First-principles data

Within hybrid DFT (HSE06), W2CSi (Imm2, no. 44) is found to have a calculated E_g of 0.00 eV. Within r²SCAN+rVV10, TiRuCoP2 (I-4m2, no. 119) is found to have a DOS within ~0.2 eV of E_F of 0.489 states/eV per atom. In2Al5P3Bi4 (R3m, no. 160) was studied in SevenNet-0 (machine-learned potential), where its average volume per atom equals 28.9 Å^3/atom. Cs2MgPbSe4 (I-42m) was studied in LDA+SOC (remark: doubtful), where its CBM effective mass equals 0.75 m0. Within DFT (PBEsol), PdCu2 (C2/m, no. 12) (pressurized to 8 GPa) is found to have a DOS within ~0.2 eV of E_F of 0.346 states/eV per atom. La6AlInC2 (Fm-3m) was studied in TPSS, where its DOS within ~0.4 eV of E_F equals 0.787 states/eV per atom. Ti4GaN2S (P-6m2, no. 187) was studied in TM, where its DOS within ~0.2 eV of E_F equals 0.493 states/eV per atom. Within r²SCAN+rVV10, VPtNi (P-6m2, no. 187) is found to have a DOS within ~0.2 eV of E_F of 0.637 states/eV per atom and an average Fermi velocity of 4.704 10⁵ m/s.